DFT results

TaNb2Mn in I4/mmm, No. 139 was studied in DFT-r2SCAN, where its Mn NQCC (absolute value) equals 26.3 MHz and its highest-frequency Mn NQR line equals 7.88 MHz.

Within DFT-r2SCAN, Au2Zn in P6_3/mmc, No. 194 is found to have an average QTAIM atomic volume of Au of 19.0 Å3 and an average QTAIM atomic volume of Zn of 11.2 Å3.